Calculated properties

Formula  Symmetry  Theory  Result
TiNpKO₅  C2/c, #15  r2SCAN  absolute local spin moment on Np including SOC 1.65 μB; net spin moment with SOC 1.89 μB per formula unit
Ti₆SiTe₂  P-62m, #189  r2SCAN  absolute local spin moment on Ti including SOC 0.31 μB; net spin moment with SOC 2.48 μB per formula unit
Pu₂KBr₅  Immm, #71  r2SCAN+rVV10  absolute local spin moment on Pu including SOC 5.14 μB
In₂Pt₂CoSc₅  P4/mbm, #127  r2SCAN  absolute local spin moment on Co including SOC 1.23 μB
IrCrTlO₆  P312, #149  r2SCAN  absolute local spin moment on Cr including SOC 1.93 μB; absolute local spin moment on Ir including SOC 0.79 μB; absolute local spin moment on O including SOC 0.16 μB; net spin moment with SOC 0.19 μB per formula unit
Mn₅Mg₄Te₃O₁₈  C2/c, #15  r2SCAN+U  absolute local spin moment on Mn including SOC 4.09 μB